First-principles data

The reaction SiH2I2 → SiH2I* + I* at a full inhibitor layer of butanethiol (bound by BuSH → C4H9S* + ½ H2; 6.1 per nm²), less one molecule per cell, on Cu(111) (clean surface) (1.48 nm² periodic slab, gas held at 10 Pa) was studied in transition-state theory on optB88-vdW//r2SCAN+rVV10 (remark: not checked against measurements; the product can fall back, so it assumes a further step that takes 1 s; with estimated vibrations), where its base-10 logarithm of the per-site net rate in s⁻¹ at 250 °C, assuming no competing reactions equals -10.1, its base-10 logarithm of the per-site net rate in s⁻¹ at 400 °C, assuming no competing reactions equals -10.6 and its base-10 logarithm of the per-site net rate in s⁻¹ at 550 °C, assuming no competing reactions equals -10.8. Within r²SCAN, Ru (P63/mmc) (one-dimensional strain normal to (11-20), laterally clamped) is found to have a P-wave modulus M at small strain of 603 GPa. Within r²SCAN, an O atom (bonded to 3 Ga; 2.69 Å from the defect) at an O vacancy holding two H (charge 0; as two H on metals; the missing O was bonded to 3 Ga; nearest metals Ga at 1.8 Å, Ga at 1.8 Å, Ga at 2.5 Å, Ga at 3.1 Å and Ga at 3.5 Å) in non-crystalline Ga2O3 (remark: not checked against measurements; a learned potential made the glass; with the core hole its sign may differ) is found to have an initial-state oxygen 1s core-electron binding energy minus its mean value in the film without defects of -0.34 eV and a change in the atom's initial-state O 1s binding energy on introducing the defect of 0.00 eV. Within r2SCAN+rVV10, the reaction Zr-O + H2O → Zr-OH + H-O of one molecule with one Zr-O bond in glassy ZrSiO4 (one typical bond, r = 2.12 Å, θ(Zr–O–Zr) = 109°/132° to it, nearest neighbors of attacked Zr: 7 O, of leaving O: 3 Zr) (remark: this method missed its lab check on reaction energies; a learned potential made the glass; other bonds change too; the search is unsure in glasses with a metal; the attacked bond doesn't fully break; includes a lasting rearrangement of the glass) is found to have a ΔEr with respect to the isolated gas molecule and the empty glass host (exothermic if < 0) of 0.08 eV. Within LAK on r2SCAN geometries, an O atom (bonded to 2 In and 2 Zn; 3.70 Å from the defect) at an O vacancy holding one H (charge +1; as H on metal; the missing O was bonded to 2 In and 2 Zn; nearest metals In at 2.0 Å, Zn at 2.2 Å, In at 2.2 Å, Zn at 2.3 Å and Ga at 3.4 Å) in low-density amorphous structure of InGaZnO4 at 5.24 grams per cubic centimetre (remark: such values missed their lab check; a learned potential made the glass) is found to have a NQCC C_Q for ¹⁷O of 2.27 MHz. Within LDA on r2SCAN+rVV10 geometries, a free-standing (001) slab of polar orthorhombic (Pca21) HfO2 with 6 cation layers (polar axis [001], substitutions of 2 Cl for one O, 1 per side per 26 Å², surfaces named by the polarization before relaxation) (remark: not checked against measurements; the film left that phase as it relaxed, and what it became depends on the search; rough, as the bare film leaves this phase) is found to have a ΔE per O → 2 Cl exchange vs. the bare slab (HCl in, H2O out, negative if favorable) of -1.174 eV. Within PBEsol on rescaled r2SCAN geometries, a freestanding 1.09-nm-thick (110)-oriented thin film of Ir (Fm-3m) (8-layer slab) (remark: this method missed its lab check on elements' work functions) is found to have a work function of 4.95 eV. Within r2SCAN+rVV10, the reaction Si-H + HBr → Si-Br + H2 of one molecule with one Si-H bond in Si36N22C28H54 model of a-SiCN:H at 39 at% H (for one reaction site picked to give a low-energy transition state, where H bonded to 1 Si is displaced from Si bonded to 1 H, 1 N and 2 C, breaking a 1.5 Å bond) (remark: the glass is a bond-switching model) is found to have a zero-point contribution to the precursor-state energy (referenced to the gas-phase molecule and pristine glass) of 0.03 eV and a vibrational zero-point term in the reaction energy (starting from the free molecule and the gas-free glass, ending with the by-product as free gas) of -0.09 eV. the reaction Ni(dmap)2(g) + 2 SiH4(g) → NiSi2(s) + CH3N(CH3)CH2C(CH3)O(g) + CH3CHCH2(g) + CH3NCH2(g) + 4 H2(g) + H2O(g) (dmap: 1-dimethylamino-2-propoxide) was studied in rev-vdW-DF2 (remark: this method missed its lab check, putting depositions too far uphill), where its electronic reaction energy ΔEr equals 0.11 eV, its ΔrG at 200 °C, pi = 1 bar for every gas equals -4.09 eV, its ΔrG at 300 °C, pi = 1 bar for every gas equals -4.87 eV and its ΔrG at 400 °C, pi = 1 bar for every gas equals -5.67 eV. W (single atom) / free-standing pristine 1L 1T-PtS2 (initial adsorption site, periodic layer of 48 atoms per supercell) was studied in HSE06+rVV10 on r2SCAN+rVV10 geometries, where its E_HOMO − E_vac (atom side) equals -5.61 eV and its absolute LUMO level on the vacuum scale, atom side equals -4.84 eV. Within rev-vdW-DF2, the surface reaction CHCHO_ads → C2H2_ads + O_ads on single-crystal Pt(111) (remark: not checked against measurements) is found to have an energy change of the surface reaction, each species adsorbed on its own of 0.40 eV. CH2NH(a) → CHNH(a) + H(a) on RhAl(110)-Al/Rh was studied in rev-vdW-DF2, where its length of the breaking C-H bond in the transition state equals 1.56 angstrom, its ν_imag of the transition state (magnitude, slab frozen) equals 734 cm^-1, its net Bader charge of the adsorbate at the transition state equals -0.69 e and its zero-point energy correction to the forward activation energy equals -0.13 eV. Within DD-PBE0, nitrogen incorporated in place of oxygen in an amorphous In-Zn-O network (In-to-Zn ratio of 1 to 5) (4-fold O site, pre-defect Zn–O distances 1.94/1.94/2.03/2.14 Å) (remark: a learned potential made the glass; not checked against measurements, and a related check on crystals missed; a single hole may be bound too weakly; one site in one model) is found to have an effective Hubbard correlation energy U of the defect of 0.07 eV. polar orthorhombic (Pca21) HfO2 with N on 3.12% of the anion sites and F on 3.12% of the anion sites (0 GPa, relaxed Hf32O60N2F2 supercell, single domain, 1-axis on the long axis, 3-axis on the polarization vector as defined from cubic fluorite) was studied in r2SCAN+rVV10 (remark: not checked against measurements), where its stiffness coefficient C44 equals 95 GPa, its stiffness coefficient C55 equals 97 GPa and its stiffness coefficient C66 equals 136 GPa. a single Fe adatom on the Mo(110) surface was studied in r2SCAN+rVV10, where its adatom–Mo bond length (shortest) at the lowest-barrier diffusion transition state equals 2.42 angstrom, its height h at the TS of the most favorable hop, above the top atom of the clean surface equals 1.93 angstrom, its QTAIM (Bader) charge at the saddle point of the lowest-barrier hop equals 0.01 e and its abs(μ_spin) on the adatom (Hirshfeld, easiest-hop saddle) equals 3.13 μB. Nickel on a lattice site in face-centered cubic Co was studied in GGA-PBEsol (remark: the same calculation in RPBE missed its lab check), where its relaxation volume ΔV_rel equals -0.1 Å³, its slope of the defect formation energy versus biaxial strain in the (111) plane (tensile positive) equals 2 meV/% and its dE_f/dε (uniaxial stress ∥ [100], tensile ε > 0) equals 0 meV/%.